First-principles data

We ran AM05 on Ta2In2C (space group R-3m) (remark: doubtful: it includes the strain energy of another functional's geometry) and found that its E<sub>f</sub> is -0.34 eV atom⁻¹. We ran hybrid DFT (HSE06) on Cu1 Te2 V1 (space group P2<sub>1</sub>/m, #11) (up-down-up-down spin configuration) and found that its calculated E<sub>gap</sub> is 0.00 eV.